Computed values

When P on Si's site next to a vacancy of Si in alpha-quartz SiO2 (space group P3221) (charge -3, C1 symmetry, atom: the defect's P, with 4 O as neighbours) is calculated with DFT-r2SCAN (remark: further local modes may be missing), the on-site force constant (stiffest axis, with all other atoms held) is 94.5 eV/Å², the on-site force constant (middle axis, with all other atoms held) is 50.0 eV/Å² and the on-site force constant (softest axis, with all other atoms held) is 47.4 eV/Å².

When the (B_C + Si_C) complex in 4H-carborundum (space group P63mc) (4H polytype, charge +1, C1 symmetry, atom: the defect's B, with 4 Si as neighbours) is calculated with DFT-r2SCAN, the on-site force constant (stiffest axis, with all other atoms held) is 25.5 eV/Å², the on-site force constant (middle axis, with all other atoms held) is 25.3 eV/Å² and the on-site force constant (softest axis, with all other atoms held) is 9.55 eV/Å².

When the (N_O + H_i) complex in o-hafnium(IV) oxide (space group Pca21) (charge -2, at a 4-fold site of O, C1 symmetry, atom: the defect's N, with 4 Hf, 1 H and 1 O as neighbours) is calculated with DFT-r2SCAN, the on-site force constant (stiffest axis, with all other atoms held) is 23.8 eV/Å², the on-site force constant (middle axis, with all other atoms held) is 19.9 eV/Å² and the on-site force constant (softest axis, with all other atoms held) is 16.4 eV/Å².